DFT results

Q: What does r²SCAN+rVV10 give for fluorinated anatase TiO₂(001) with 4.7 terminal F/nm², after 2:1 F-for-O substitution at 4.7 O/nm² (in-plane supercell area: 1.28 nm2) (remark: a rebuilt layer, which a real surface needn't reach; from a provisional projection)?
A: The mean ICOHP in the starting surface of the titanium–oxygen back bonds that remain intact, surface Ti subsequently bonded to 1 added F is -4.25 eV and the mean ICOHP per intact Ti–O back bond in the modified surface, surface Ti carrying 1 added F is -4.39 eV.

Q: What does r²SCAN+rVV10 give for HBr adsorbed on clean Si(100)-p(2×2) with tilted dimers, 5.1 molecules nm⁻² (in-plane supercell area: 1.18 nm2) (remark: a rebuilt layer, which a real surface needn't reach)?
A: The ⟨q_Bader⟩ before modification, lifted surface Si bonded to 3 added Br is -0.36 e and the average Bader charge after modification on lifted surface Si bonded to 3 added Br is 1.72 e.